Simulation summary

amorphous gallium zinc oxide with an atomic Ga:Zn ratio of 5:1, H atom (neighbours Ga at 1.59 Å (which has 3 O), Ga at 1.86 Å (3 O); nearest O at 2.35 and 2.47 Å) at an O vacancy holding one H (charge 0; as H on metal; the missing O was bonded to 3 Ga; nearest metals Ga at 1.8 Å, Ga at 1.9 Å, Ga at 2.3 Å, Ga at 2.9 Å and Ga at 3.3 Å) by r2SCAN (remark: a learned potential made the glass; this form is never the stable one in HSE06) -> l = 0 component of the spin population in the atom's PAW augmentation sphere 0.000 electrons
amorphous indium gallium zinc oxide with an atomic ratio of In:Ga:Zn = 1:2:1, Ga atom (neighbours O at 1.88, 1.91, 1.93, 1.99 and 1.99 Å; nearest metal In at 2.71 Å; 4.28 Å from the defect) at an O vacancy (charge +1; the missing O was bonded to 3 Ga; nearest metals Ga at 1.7 Å, Ga at 1.9 Å, Ga at 2.6 Å, Ga at 3.4 Å and Zn at 3.4 Å) by r2SCAN (remark: a learned potential made the glass; this form is never the stable one in HSE06) -> l = 0 component of the spin population in the atom's PAW augmentation sphere 0.001 electrons, p contribution to the atom's net spin in its projector augmented-wave (PAW) sphere 0.002 electrons, atomic d spin population ρ_d within the PAW radius 0.001 electrons
amorphous indium gallium zinc oxide with an atomic ratio of In:Ga:Zn = 3:2:1, H atom (neighbours Ga at 1.76 Å (which has 2 O), In at 2.00 Å (5 O), In at 2.35 Å (5 O); nearest O at 2.55 and 2.72 Å) at an O vacancy holding one H (charge 0; as H on metal; the missing O was bonded to 2 In and 1 Ga; nearest metals Ga at 1.9 Å, In at 2.0 Å, In at 2.3 Å, Ga at 3.3 Å and Zn at 3.4 Å) by HSE06 on r2SCAN geometries (remark: a learned potential made the glass; it may ionize in a larger cell; this form is never the stable one in HSE06) -> l = 0 component of the spin population in the atom's PAW augmentation sphere 0.020 electrons
amorphous indium zinc oxide with an atomic In:Zn ratio of 2:1, Zn atom (neighbours O at 1.95, 1.96 and 2.00 Å; H at 1.73 Å; nearest metal Zn at 3.04 Å; 1.73 Å from the defect) at an O vacancy holding two H (charge +1; as two H on metals; the missing O was bonded to 2 In and 2 Zn; nearest metals Zn at 2.1 Å, In at 2.3 Å, In at 2.5 Å, In at 3.0 Å and Zn at 3.3 Å) by HSE06 on r2SCAN geometries (remark: a learned potential made the glass; the structure isn't a minimum in HSE06; this form is never the stable one in HSE06) -> l = 0 component of the spin population in the atom's PAW augmentation sphere -0.002 electrons, p contribution to the atom's net spin in its projector augmented-wave (PAW) sphere 0.009 electrons, atomic d spin population ρ_d within the PAW radius 0.022 electrons
amorphous gallium zinc oxide with an atomic Ga:Zn ratio of 1:2, Zn atom (neighbours O at 1.89, 2.01, 2.07 and 2.14 Å; nearest metal Zn at 2.79 Å; 2.21 Å from the defect) at an O vacancy (charge +1; the missing O was bonded to 2 Ga and 1 Zn; nearest metals Ga at 1.7 Å, Ga at 1.7 Å, Zn at 2.2 Å, Zn at 2.7 Å and Zn at 3.6 Å) by r2SCAN (remark: a learned potential made the glass; this form is never the stable one in HSE06) -> l = 0 component of the spin population in the atom's PAW augmentation sphere -0.001 electrons, p contribution to the atom's net spin in its projector augmented-wave (PAW) sphere 0.002 electrons, atomic d spin population ρ_d within the PAW radius 0.007 electrons
amorphous In-Zn oxide (In:Zn = 5:1), In atom (neighbours O at 2.10, 2.12, 2.15, 2.18 and 2.22 Å; nearest metal In at 3.20 Å; 3.93 Å from the defect) at an O vacancy (charge +1; the missing O was bonded to 3 In; nearest metals In at 2.1 Å, In at 2.5 Å, In at 2.6 Å, In at 3.1 Å and In at 3.3 Å) by r2SCAN (remark: a learned potential made the glass; it may ionize in a larger cell; this form is never the stable one in HSE06) -> l = 0 component of the spin population in the atom's PAW augmentation sphere 0.005 electrons, p contribution to the atom's net spin in its projector augmented-wave (PAW) sphere 0.000 electrons, atomic d spin population ρ_d within the PAW radius 0.000 electrons
amorphous InGaZnO4 (a-InGaZnO4), O atom (neighbours Ga at 1.82 Å (which has 4 O), Zn at 1.95 Å (4 O), Zn at 1.97 Å (4 O); 5.86 Å from the defect) at an O vacancy (charge +1; the missing O was bonded to 2 Ga and 1 Zn; nearest metals Ga at 1.1 Å, Zn at 2.1 Å, Ga at 2.8 Å, Ga at 3.0 Å and Ga at 3.2 Å) by r2SCAN (remark: a learned potential made the glass; this form is never the stable one in HSE06) -> l = 0 component of the spin population in the atom's PAW augmentation sphere 0.006 electrons, p contribution to the atom's net spin in its projector augmented-wave (PAW) sphere 0.044 electrons
amorphous In-Ga-Zn oxide (In:Ga:Zn = 3:1:2), Zn atom (neighbours O at 2.02, 2.06, 2.09, 2.17 and 2.19 Å; H at 1.92 Å; nearest metal Ga at 2.84 Å; 1.92 Å from the defect) at interstitial H (charge 0; as H on metal; nearest metals Zn at 1.9 Å, In at 2.0 Å, Ga at 2.6 Å, In at 2.9 Å and Zn at 3.0 Å) by LAK on r2SCAN geometries (remark: a learned potential made the glass; the structure isn't a minimum in HSE06; this form is never the stable one in HSE06) -> l = 0 component of the spin population in the atom's PAW augmentation sphere -0.008 electrons, p contribution to the atom's net spin in its projector augmented-wave (PAW) sphere -0.006 electrons, atomic d spin population ρ_d within the PAW radius 0.058 electrons
amorphous gallium zinc oxide with an atomic Ga:Zn ratio of 1:1, Ga atom (neighbours O at 1.83, 1.86, 1.88 and 1.92 Å; nearest metal Ga at 2.75 Å; 1.89 Å from the defect) at an O vacancy (charge +1; the missing O was bonded to 2 Ga and 1 Zn; nearest metals Ga at 1.7 Å, Ga at 1.9 Å, Zn at 2.6 Å, Zn at 2.8 Å and Ga at 3.3 Å) by LAK on r2SCAN geometries (remark: a learned potential made the glass; it may ionize in a larger cell; this form is never the stable one in HSE06) -> l = 0 component of the spin population in the atom's PAW augmentation sphere 0.010 electrons, p contribution to the atom's net spin in its projector augmented-wave (PAW) sphere 0.007 electrons, atomic d spin population ρ_d within the PAW radius 0.006 electrons
amorphous indium gallium zinc oxide with an atomic ratio of In:Ga:Zn = 1:3:6, Ga atom (neighbours O at 1.83, 1.83 and 1.90 Å; nearest metal Zn at 2.79 Å; 1.55 Å from the defect) with the most spin in its sphere at an O vacancy (charge +1; the missing O was bonded to 1 Ga and 3 Zn; nearest metals Ga at 1.6 Å, Zn at 2.0 Å, Zn at 2.0 Å, Zn at 2.6 Å and Zn at 3.5 Å) by HSE06 on r2SCAN geometries (remark: a learned potential made the glass; this form is never the stable one in HSE06) -> l = 0 component of the spin population in the atom's PAW augmentation sphere 0.091 electrons, p contribution to the atom's net spin in its projector augmented-wave (PAW) sphere 0.117 electrons, atomic d spin population ρ_d within the PAW radius 0.010 electrons
amorphous Ga2O3 (a-Ga2O3), Ga atom (neighbours O at 1.84, 1.84, 1.87 and 1.89 Å; nearest metal Ga at 3.11 Å; 2.43 Å from the defect) at interstitial H (charge 0; as unbonded H; nearest metals Ga at 2.4 Å, Ga at 2.4 Å, Ga at 2.5 Å, Ga at 2.7 Å and Ga at 3.0 Å) by r2SCAN (remark: a learned potential made the glass; this form is never the stable one in HSE06) -> l = 0 component of the spin population in the atom's PAW augmentation sphere -0.003 electrons, p contribution to the atom's net spin in its projector augmented-wave (PAW) sphere -0.003 electrons, atomic d spin population ρ_d within the PAW radius 0.003 electrons
amorphous indium gallium zinc oxide with an atomic ratio of In:Ga:Zn = 1:1:4, In atom (neighbours O at 2.05, 2.06, 2.19, 2.24 and 2.30 Å; nearest metal Zn at 3.06 Å; 4.37 Å from the defect) at an O vacancy (charge +1; the missing O was bonded to 1 Ga and 2 Zn; nearest metals Ga at 1.8 Å, Zn at 2.0 Å, Zn at 2.3 Å, Zn at 3.1 Å and Zn at 3.1 Å) by HSE06 on r2SCAN geometries (remark: a learned potential made the glass; this form is never the stable one in HSE06) -> l = 0 component of the spin population in the atom's PAW augmentation sphere 0.002 electrons, p contribution to the atom's net spin in its projector augmented-wave (PAW) sphere 0.002 electrons, atomic d spin population ρ_d within the PAW radius 0.000 electrons
amorphous indium zinc oxide with an atomic In:Zn ratio of 1:2, O atom (neighbours Zn at 1.98 Å (which has 4 O), Zn at 2.02 Å (4 O), Zn at 2.12 Å (4 O), In at 2.15 Å (5 O); 2.67 Å from the defect) at an O vacancy holding two H (charge +1; as two H on metals; the missing O was bonded to 1 In and 3 Zn; nearest metals Zn at 1.7 Å, In at 1.9 Å, Zn at 2.2 Å, Zn at 2.7 Å and In at 3.2 Å) by r2SCAN (remark: a learned potential made the glass; this form is never the stable one in HSE06) -> l = 0 component of the spin population in the atom's PAW augmentation sphere 0.002 electrons, p contribution to the atom's net spin in its projector augmented-wave (PAW) sphere 0.057 electrons
amorphous indium zinc oxide with an atomic In:Zn ratio of 1:3, In atom (neighbours O at 2.09, 2.09, 2.18, 2.20 and 2.22 Å; nearest metal Zn at 2.96 Å; 4.6 Å from the defect) at interstitial H (charge 0; as H on metal; nearest metals Zn at 1.6 Å, Zn at 1.7 Å, Zn at 2.8 Å, In at 2.9 Å and Zn at 3.4 Å) by HSE06 on r2SCAN geometries (remark: a learned potential made the glass; the structure isn't a minimum in HSE06; this form is never the stable one in HSE06) -> l = 0 component of the spin population in the atom's PAW augmentation sphere -0.002 electrons, p contribution to the atom's net spin in its projector augmented-wave (PAW) sphere -0.001 electrons, atomic d spin population ρ_d within the PAW radius 0.000 electrons
amorphous indium gallium zinc oxide with an atomic ratio of In:Ga:Zn = 1:4:1, In atom (neighbours O at 2.06, 2.11, 2.14, 2.19, 2.23 and 2.49 Å; nearest metal Ga at 3.07 Å; 3.96 Å from the defect) at an O vacancy (charge +1; the missing O was bonded to 2 Ga; nearest metals Ga at 1.9 Å, Ga at 2.4 Å, Zn at 2.7 Å, Ga at 2.9 Å and Zn at 3.0 Å) by HSE06 on r2SCAN geometries (remark: a learned potential made the glass; this form is never the stable one in HSE06) -> l = 0 component of the spin population in the atom's PAW augmentation sphere 0.003 electrons, p contribution to the atom's net spin in its projector augmented-wave (PAW) sphere 0.000 electrons, atomic d spin population ρ_d within the PAW radius 0.000 electrons
amorphous indium zinc oxide with an atomic In:Zn ratio of 1:5, Zn atom (neighbours O at 1.93, 1.99, 2.00 and 2.04 Å; H at 1.82 Å; nearest metal Zn at 2.86 Å; 1.82 Å from the defect) at interstitial H (charge 0; as H on metal; nearest metals Zn at 1.7 Å, Zn at 1.8 Å, Zn at 2.1 Å, Zn at 3.0 Å and Zn at 3.1 Å) by r2SCAN (remark: a learned potential made the glass; the structure isn't a minimum in HSE06; this form is never the stable one in HSE06) -> l = 0 component of the spin population in the atom's PAW augmentation sphere -0.010 electrons, p contribution to the atom's net spin in its projector augmented-wave (PAW) sphere -0.006 electrons, atomic d spin population ρ_d within the PAW radius 0.073 electrons
amorphous indium gallium zinc oxide with an atomic ratio of In:Ga:Zn = 1:3:2, In atom (neighbours O at 2.10, 2.11, 2.17, 2.17, 2.26 and 2.29 Å; nearest metal Ga at 2.93 Å; 5.03 Å from the defect) at an O vacancy holding one H (charge 0; as H on metal; the missing O was bonded to 1 In, 1 Ga and 1 Zn; nearest metals Zn at 1.8 Å, Ga at 1.8 Å, In at 2.5 Å, Ga at 3.1 Å and Zn at 3.2 Å) by LAK on r2SCAN geometries (remark: a learned potential made the glass; this form is never the stable one in HSE06) -> l = 0 component of the spin population in the atom's PAW augmentation sphere 0.003 electrons, p contribution to the atom's net spin in its projector augmented-wave (PAW) sphere 0.002 electrons, atomic d spin population ρ_d within the PAW radius 0.001 electrons
amorphous indium gallium zinc oxide with an atomic ratio of In:Ga:Zn = 4:2:3, O atom (neighbours Zn at 2.04 Å (which has 4 O), In at 2.17 Å (5 O), In at 2.24 Å (5 O), In at 2.26 Å (5 O); 2.33 Å from the defect) at interstitial H (charge 0; as H on metal; nearest metals In at 2.0 Å, In at 2.2 Å, Ga at 2.3 Å, In at 2.5 Å and In at 3.3 Å) by LAK on r2SCAN geometries (remark: a learned potential made the glass; this form is never the stable one in HSE06) -> l = 0 component of the spin population in the atom's PAW augmentation sphere 0.004 electrons, p contribution to the atom's net spin in its projector augmented-wave (PAW) sphere 0.093 electrons
amorphous indium gallium oxide with an atomic In:Ga ratio of 1:5, Ga atom (neighbours O at 1.89, 1.92, 2.02 and 2.04 Å; nearest metal Ga at 3.08 Å; 1.86 Å from the defect) with the most spin in its sphere at an O vacancy (charge +1; the missing O was bonded to 1 In and 2 Ga; nearest metals Ga at 1.9 Å, In at 2.2 Å, Ga at 2.4 Å, Ga at 3.4 Å and Ga at 3.7 Å) by r2SCAN (remark: a learned potential made the glass; this form is never the stable one in HSE06) -> l = 0 component of the spin population in the atom's PAW augmentation sphere 0.103 electrons, p contribution to the atom's net spin in its projector augmented-wave (PAW) sphere 0.086 electrons, atomic d spin population ρ_d within the PAW radius 0.010 electrons
amorphous In-Ga-Zn oxide (In:Ga:Zn = 2:1:2), O atom (neighbours Ga at 1.92 Å (which has 4 O), In at 2.11 Å (5 O), In at 2.21 Å (4 O); 3.25 Å from the defect) at an O vacancy (charge +1; the missing O was bonded to 3 In and 1 Zn; nearest metals In at 2.0 Å, Zn at 2.1 Å, In at 2.2 Å, In at 2.6 Å and Zn at 3.6 Å) by HSE06 on r2SCAN geometries (remark: a learned potential made the glass; this form is never the stable one in HSE06) -> l = 0 component of the spin population in the atom's PAW augmentation sphere 0.004 electrons, p contribution to the atom's net spin in its projector augmented-wave (PAW) sphere 0.036 electrons
amorphous In-Ga-Zn oxide (In:Ga:Zn = 2:1:1), In atom (neighbours O at 2.11, 2.13, 2.15, 2.20 and 2.34 Å; nearest metal Ga at 2.96 Å; 2.34 Å from the defect) at an O vacancy (charge +1; the missing O was bonded to 4 In; nearest metals In at 1.9 Å, In at 2.3 Å, In at 2.5 Å, In at 2.7 Å and In at 3.6 Å) by LAK on r2SCAN geometries (remark: a learned potential made the glass; this form is never the stable one in HSE06) -> l = 0 component of the spin population in the atom's PAW augmentation sphere 0.008 electrons, p contribution to the atom's net spin in its projector augmented-wave (PAW) sphere 0.013 electrons, atomic d spin population ρ_d within the PAW radius 0.006 electrons
amorphous indium gallium oxide with an atomic In:Ga ratio of 3:1, In atom (neighbours O at 2.07, 2.10, 2.13, 2.17, 2.19 and 2.37 Å; nearest metal Ga at 3.09 Å; 5.01 Å from the defect) at an O vacancy (charge +1; the missing O was bonded to 3 In and 1 Ga; nearest metals In at 2.1 Å, In at 2.1 Å, Ga at 2.4 Å, In at 2.6 Å and In at 3.6 Å) by r2SCAN (remark: a learned potential made the glass; it may ionize in a larger cell; this form is never the stable one in HSE06) -> l = 0 component of the spin population in the atom's PAW augmentation sphere 0.004 electrons, p contribution to the atom's net spin in its projector augmented-wave (PAW) sphere 0.003 electrons, atomic d spin population ρ_d within the PAW radius 0.001 electrons
amorphous indium gallium zinc oxide with an atomic ratio of In:Ga:Zn = 3:1:1, O atom (neighbours In at 2.16 Å (which has 6 O), In at 2.16 Å (4 O), In at 2.19 Å (5 O), In at 2.34 Å (6 O); 3.25 Å from the defect) at an O vacancy (charge +1; the missing O was bonded to 1 In and 3 Zn; nearest metals In at 2.1 Å, Zn at 2.2 Å, Zn at 2.5 Å, Zn at 2.7 Å and Zn at 3.3 Å) by HSE06 on r2SCAN geometries (remark: a learned potential made the glass; it may ionize in a larger cell; this form is never the stable one in HSE06) -> l = 0 component of the spin population in the atom's PAW augmentation sphere 0.009 electrons, p contribution to the atom's net spin in its projector augmented-wave (PAW) sphere 0.035 electrons
amorphous indium gallium zinc oxide with an atomic ratio of In:Ga:Zn = 5:1:6, O atom (neighbours Zn at 1.87 Å (which has 4 O), Zn at 1.96 Å (4 O), In at 2.10 Å (5 O); H at 2.27 Å; 2.27 Å from the defect) at interstitial H (charge 0; as H on metal; nearest metals Zn at 1.8 Å, Zn at 1.8 Å, In at 2.1 Å, Zn at 2.9 Å and In at 3.5 Å) by LAK on r2SCAN geometries (remark: a learned potential made the glass; the structure isn't a minimum in HSE06; this form is never the stable one in HSE06) -> l = 0 component of the spin population in the atom's PAW augmentation sphere 0.004 electrons, p contribution to the atom's net spin in its projector augmented-wave (PAW) sphere 0.127 electrons